First-principles data

Within r²SCAN, a Cl substitutional on O (site 2 of 4) in monoclinic Ti3SnO8 in P2, monoclinic (site fraction 1/32) is found to have a unit cell dimension a of 4.632 Å, a b-axis lattice constant of 5.623 Å, a unit cell dimension c of 5.028 Å, an average nearest-neighbor distance at the 3-coordinate dopant site of 2.366 Å and a ΔV_atom/V_atom of 2.478 %.

An As substitutional on Si in CrB-type YSi (site fraction 1/16) was studied in r²SCAN, where its unit cell dimension a equals 4.270 Å, its b-axis lattice constant equals 10.58 Å, its unit cell dimension c equals 3.857 Å, its average nearest-neighbor distance at the 2-coordinate dopant site equals 2.739 Å and its ΔV_atom/V_atom equals 0.186 %.

triclinic Cs2CaCd2Te4 in P-1, triclinic was studied in r²SCAN, where its unit cell dimension a equals 4.655 Å, its b-axis lattice constant equals 9.013 Å and its unit cell dimension c equals 9.069 Å.

A Se substitutional on Sb in orthorhombic InGaAsSb in P222_1, orthorhombic (site fraction 1/8) was studied in r²SCAN, where its unit cell dimension a equals 6.120 Å, its b-axis lattice constant equals 6.131 Å, its unit cell dimension c equals 6.100 Å, its average nearest-neighbor distance at the 4-coordinate dopant site equals 2.685 Å and its ΔV_atom/V_atom equals -0.276 %.

Fe2O3 in R-3c was studied in GGA-PBEsol, where its unit cell dimension a equals 4.729 Å, its unit cell dimension c equals 13.27 Å, its volumetric mass density equals 6.191 g/cc, its ⟨dNN⟩ equals 1.880 Å and its separation of the closest pair of atoms equals 1.880 Å. In the lab, Fe2O3 (R-3c) shows a = 5.04, c = 13.76 Å (hematite) and a density of 5.2 g/cm³ (haematite).

Within r²SCAN, Ca substituting for Sn (site 1 of 2) in FeSn2 in Fmmm (1 in 24) is found to have a unit cell dimension a of 5.329 Å, a b-axis lattice constant of 9.293 Å, a unit cell dimension c of 9.434 Å, an average nearest-neighbor distance at the 15-coordinate dopant site of 3.246 Å and a ΔV_atom/V_atom of 1.199 %.

K2PtCl6-type Rb2ZrCl6 was studied in r²SCAN, where its unit cell dimension a equals 10.22 Å. Experimentally, it has a = 10.2 Å (K2PtCl6 type (J1_1)).

Co5Ag2Cu in P3m1 was studied in GGA-PBEsol, where its unit cell dimension a equals 2.585 Å and its unit cell dimension c equals 16.91 Å.

A Li substitutional on Pd (next to 3 In and 9 Pd) in trigonal Pd2CuIn in P3m1, trigonal (5.56% Li doping) was studied in r²SCAN, where its unit cell dimension a equals 2.938 Å, its unit cell dimension c equals 8.508 Å, its average nearest-neighbor distance at the 12-coordinate dopant site equals 2.877 Å and its ΔV_atom/V_atom equals 0.083 %.

Within r²SCAN, cubic VCo7 in Fm-3m, cubic (remark: doubtful) is found to have a unit cell dimension a of 7.065 Å.

Au7Ag6 in R-3m was studied in r²SCAN, where its unit cell dimension a equals 5.481 Å and its unit cell dimension c equals 27.86 Å.

A Re substitutional on Mo (next to 3 S and 3 Se) in trigonal MoSSe in P3m1, trigonal (site fraction 1/12) was studied in r²SCAN+D3(BJ), where its unit cell dimension a equals 3.236 Å, its unit cell dimension c equals 18.93 Å, its average nearest-neighbor distance at the 6-coordinate dopant site equals 2.450 Å and its ΔV_atom/V_atom equals -0.151 %.

Within r²SCAN, Zn5S3Se2 in R3m is found to have a unit cell dimension a of 3.885 Å and a unit cell dimension c of 47.72 Å.

Within r²SCAN, a Co substitutional on Fe in monoclinic Zr3FeSi3 in C2/m, monoclinic (site fraction 1/6) is found to have a unit cell dimension a of 9.921 Å, a b-axis lattice constant of 3.858 Å, a unit cell dimension c of 12.87 Å, an average nearest-neighbor distance at the 4-coordinate dopant site of 2.295 Å and a ΔV_atom/V_atom of -0.082 %.

Within r²SCAN, a Bi substitutional on Sb in trigonal SrBeSbH in P3m1, trigonal (site fraction 1/9) is found to have a unit cell dimension a of 4.247 Å, a unit cell dimension c of 4.938 Å, an average nearest-neighbor distance at the 3-coordinate dopant site of 2.580 Å and a ΔV_atom/V_atom of 0.594 %.

Within HSE06, a Si substitutional on P in monoclinic LiBaPO4 (site fraction 1/6) is found to have a unit cell dimension a of 5.221 Å, a b-axis lattice constant of 8.869 Å, a unit cell dimension c of 8.608 Å, an average nearest-neighbor distance at the 4-coordinate dopant site of 1.620 Å and a ΔV_atom/V_atom of 0.762 %.